Simulation summary

Q: What does PBEsol give for the (11-20) MgScAu2Si2 surface (P-6m2) (slab thickness = 6.3 Å)?
A: The DOS within ~0.2 eV of E_F is 0.297 states/eV per atom.

Task: estimate the MS0 result for the (10-10) ThIrAl surface (P-62m) (slab thickness = 18.5 Å).
Answer: DOS within ~0.2 eV of E_F 0.686 states/eV per atom

Task: estimate the PBEsol result for the (111) NbRh3 surface (Pm-3m) (slab thickness = 4.4 Å).
Answer: DOS within ~0.2 eV of E_F 1.137 states/eV per atom

Task: estimate the r²SCAN+SOC result for the (110) TiTa2NbC4 surface (P4mm) (slab thickness = 11.0 Å).
Answer: DOS within ~0.2 eV of E_F 0.355 states/eV per atom

Task: estimate the r²SCAN+SOC result for the (010) CaAu3Sn3 surface (P2_1/m) (slab thickness = 4.7 Å) (remark: doubtful).
Answer: DOS within ~0.2 eV of E_F 0.290 states/eV per atom

Task: estimate the r2SCAN result for RuPtZnAl (F-43m).
Answer: DOS within ~0.2 eV of E_F 0.276 states/eV per atom and ⟨v_F⟩ 8.319 10⁵ m/s

Q: What does r2SCAN give for the (110) Ta5W4Al surface (P4/mmm) (slab thickness = 6.9 Å) (remark: doubtful)?
A: The DOS within ~0.2 eV of E_F is 0.857 states/eV per atom.

Task: estimate the r2SCAN result for a (100) film of Sc2Te (about 8 Å thick, with In for the outermost Sc).
Answer: DOS within ~0.2 eV of E_F 0.725 states/eV per atom